InNi2Sb [Pmn2_1], -1% uniaxial strain along [010]
functional: PET-MAD-S 1.6 (machine-learned potential)
cell volume per atom: 16.1 Å³ per atom

CNNbZr [P4mm], -3% uniaxial strain along [001]
functional: MACE-MPA-0 (machine-learned potential)
cell volume per atom: 11.7 Å³ per atom